Simulation summary

When Mg₂CoB₆ (space group Pbam, #55) is calculated with r2SCAN, the absorption of a small sphere in water (400 to 700 nm) is 11 μm²/μm³ and the absorption of a small sphere in water (700 to 1350 nm) is 4.3 μm²/μm³.

We ran r2SCAN on recoil-free γ-ray resonance absorption by osmium-189 in Ca₂AlOsO₆ (space group P2₁/c, #14) and found that its isomer shift against a source of ¹⁸⁹Ir (Os) is 0.00 mm/s.

We ran r2SCAN on Rb₄V₆O₁₂(TeO₆)(TeO₃)₂ (space group R-3c, #167) and found that its mean Bader basin volume (Rb) is 26.8 Å³, its mean Bader basin volume (V) is 7.7 Å³, its mean Bader basin volume (Te) is 13.3 Å³ and its mean Bader basin volume (O) is 17.1 Å³.

When La2CoAgN (space group P4/mmm) is calculated with r2SCAN, the formation energy is -0.63 eV per atom.

When Tl₂MgNp₃O₁₂ (space group C2/m, #12) is calculated with r2SCAN, the formation energy is -2.48 eV per atom.

When BiSc₂SbO₈ (space group Cmmm, #65) is calculated with r2SCAN shifted to the HSE06 gap, the refractive index at long wavelengths is 2.09, the electronic permittivity is 4.35, the refractive index at 589 nm is 2.17, the birefringence at long wavelengths is 0.148, the birefringence at 589 nm is 0.166 and the onset of direct absorption at 1 per μm is 2.82 eV.

When Sr8ZnGa2 (space group C2/m) is calculated with r2SCAN, the resistivity times mean free path along worst axis is 98.3 ×10⁻¹⁶ Ω m² and the spin polarisation of current is 42 %.

When Ca2PdNbO6 (space group P21/m) is calculated with r2SCAN, the largest spin moment within a sphere is 0.53 μB and the best other order less best altermagnet is -40 meV per magnetic atom.